DFT results

1. IrNiO<sub>4</sub> [I4<sub>1</sub>md, no. 109]: r²SCAN saturation magnetization 0.20 T, degree of spin polarisation at the Fermi energy 19 %
2. trirutile CrO<sub>6</sub>Ta<sub>2</sub> [P4<sub>2</sub>/mnm, no. 136]: r2SCAN+U saturation magnetization 0.46 T, degree of spin polarisation at the Fermi energy 99 %
3. O<sub>14</sub>PW<sub>4</sub> [P2<sub>1</sub>2<sub>1</sub>2<sub>1</sub>, no. 19]: r2SCAN+U saturation magnetization 0.043 T, degree of spin polarisation at the Fermi energy 15 %
4. Bi<sub>12</sub>NiO<sub>20</sub> [I23, no. 197]: r²SCAN saturation magnetization 0.088 T, degree of spin polarisation at the Fermi energy -100 %